Calculated properties

Compound & Space group & Method & Remark & Energy of mixing from Ga4GeO8 and Al4GeO8 in the C2/m structure [meV/atom] \\
\hline
AlGa$_3$GeO$_8$ & Cm & HSE06 & doubtful: it includes the strain energy of another functional's geometry & -1.274 \\
Al$_2$Ga$_2$GeO$_8$ & C2/m & HSE06 & doubtful: it includes the strain energy of another functional's geometry & 12.55 \\